We ran PET-OMat-S (machine-learned potential) on Zr2Ti2W3N7 [R3m] and found that its volume is 10.6 A^3/atom.
When C6H12N2PdS4 [P-1] (at 3 GPa) is calculated with DD-r2SCANH, the computed smallest direct gap is 4.283 eV.
When TaAl2 [P6422] is calculated with DFT-HSE06, the volume is 16.7 A^3/atom.
When Bi4SnSe4 [C2/m] is calculated with DFT-r2SCAN, the density ρ is 7.296 g/cc, the mean nearest-neighbour (NN) spacing is 2.875 Å, the unit-cell parameter a is 14.53 Å, the b lattice parameter is 4.277 Å, the c lattice constant is 10.77 Å and the interaxial angle β in the conventional cell is 120.2 degrees.